Computed values

At the GGA-PBEsol level, MnFeNi6 (P4/mmm) shows an electronic DOS in a window of about ±0.4 eV centered on the Fermi energy of 0.862 states/eV per atom, a spin polarisation in the vicinity of the Fermi level of -15.54 % and a maximum local spin moment of 3.205 μB.
According to HSE, a cadmium-for-magnesium substitution (14-fold site) in tetragonal Mg3Ag4Al (I4/mmm) (1 out of 15) has an electronic DOS in a window of about ±0.4 eV centered on the Fermi energy of 0.208 states/eV per atom.
According to HSE, a neutral yttrium vacancy (next to 1 Au and 1 O) in monoclinic Y4AuGaO (P2_1/m) (supercell of 28 atoms) has an electronic DOS in a window of about ±0.4 eV centered on the Fermi energy of 0.401 states/eV per atom.
According to GGA-PBEsol, neutral iron on the silicon site in trigonal Fe6BSi2 (P31m) (supercell of 27 atoms) (remark: doubtful) has an electronic DOS in a window of about ±0.4 eV centered on the Fermi energy of 0.796 states/eV per atom, a spin polarisation in the vicinity of the Fermi level of -24.45 %, a total spin magnetic moment of the cell of 31.95 μB and a maximum local spin moment of 2.299 μB.
According to r²SCAN, monoclinic Fe16IrAu (C2/m) has an electronic DOS in a window of about ±0.4 eV centered on the Fermi energy of 0.553 states/eV per atom, a spin polarisation in the vicinity of the Fermi level of -47.45 % and a maximum local spin moment of 2.775 μB.
At the HSE level, a neutral oxygen vacancy (site 3 of 3) in monoclinic Sc6O5 (C2/m) (supercell of 33 atoms) shows an electronic DOS in a window of about ±0.4 eV centered on the Fermi energy of 0.379 states/eV per atom.
According to HSEsol, monoclinic LaZrTe3 (C2/m) has an electronic DOS in a window of about ±0.4 eV centered on the Fermi energy of 0.439 states/eV per atom.
According to HSE06+D3(BJ), Zr substituting for Nb in 2H-NbSe2 (P63/mmc) (1 in 8) (remark: doubtful: the cells may differ in a second way, such as a distortion that only some of them made, so their differences needn't come from the stated change) has an electronic DOS in a window of about ±0.4 eV centered on the Fermi energy of 0.437 states/eV per atom.
At the HSE level, monoclinic Hf4Ta2Al3C3 (C2/c) shows an electronic DOS in a window of about ±0.4 eV centered on the Fermi energy of 0.260 states/eV per atom.
According to r²SCAN, a neutral C interstitial in Mo3Cr2N5 (P-6m2) (40-atom cell) has an electronic DOS in a window of about ±0.4 eV centered on the Fermi energy of 0.625 states/eV per atom.
According to HSE, cubic BaSrHg4 (F-43m) has an electronic DOS in a window of about ±0.4 eV centered on the Fermi energy of 0.613 states/eV per atom.
At the MS0 level, a neutral interstitial nitrogen atom in orthorhombic Ca5InSi2 (Fmmm) (supercell of 32 atoms) shows an electronic DOS in a window of about ±0.4 eV centered on the Fermi energy of 0.507 states/eV per atom.
According to optB88-vdW, trigonal HfZrCN (P3m1) has an electronic DOS in a window of about ±0.4 eV centered on the Fermi energy of 0.226 states/eV per atom.
At the r²SCAN level, a neutral selenium vacancy (site 6 of 7) in trigonal TaW3Se7Te (P3m1) (supercell of 48 atoms) shows an electronic DOS in a window of about ±0.4 eV centered on the Fermi energy of 0.261 states/eV per atom.
At the GGA-PBEsol level, a niobium-for-tantalum substitution in tetragonal HfTiTa2Ge2 (I4mm) (1 out of 10) shows an electronic DOS in a window of about ±0.4 eV centered on the Fermi energy of 0.538 states/eV per atom.
At the LDA level, a neutral carbon vacancy in trigonal HfZrC (P3m1) (supercell of 27 atoms) shows an electronic DOS in a window of about ±0.4 eV centered on the Fermi energy of 0.846 states/eV per atom.
According to r²SCAN, Ti2CrIr (Fm-3m) has an electronic DOS in a window of about ±0.4 eV centered on the Fermi energy of 0.634 states/eV per atom, a spin polarisation in the vicinity of the Fermi level of -72.72 % and a maximum local spin moment of 1.601 μB.
According to r²SCAN, a gold-for-tantalum substitution (site 1 of 3) in orthorhombic Ta5Si3 (Fmmm) (1 out of 20) has an electronic DOS in a window of about ±0.4 eV centered on the Fermi energy of 0.377 states/eV per atom.
According to GGA-PBEsol, a neutral Nb vacancy in ScNb2Si2 (P4/mbm) (30-atom cell) has an electronic DOS in a window of about ±0.4 eV centered on the Fermi energy of 0.597 states/eV per atom.
According to r2SCAN+SOC, a neutral Mo vacancy (site 3 of 3) in NbMo7 (R-3m) (32-atom cell) has an electronic DOS in a window of about ±0.4 eV centered on the Fermi energy of 0.586 states/eV per atom.
At the r2SCAN+SOC level, a neutral Pt vacancy in Rh3PtAl4 (P4/mmm) (32-atom cell) shows an electronic DOS in a window of about ±0.4 eV centered on the Fermi energy of 0.295 states/eV per atom.
According to r²SCAN, a neutral I vacancy (site 1 of 3) in La6Ge3I5 (P-1) (28-atom cell) has an electronic DOS in a window of about ±0.4 eV centered on the Fermi energy of 0.362 states/eV per atom.
At the r²SCAN level, Fe4RuCoAl6 (Cmmm) shows an electronic DOS in a window of about ±0.4 eV centered on the Fermi energy of 0.500 states/eV per atom, a spin polarisation in the vicinity of the Fermi level of -34.20 %, a maximum local spin moment of 2.305 μB and a mixing energy relative to Fe5CoAl6 and Ru5CoAl6 in the Cmmm structure of -8.295 meV per atom.
According to WC, a neutral Pd-on-In antisite (14-fold site) in CaPd6In6 (C2/m) (26-atom cell) has an electronic DOS in a window of about ±0.4 eV centered on the Fermi energy of 0.461 states/eV per atom.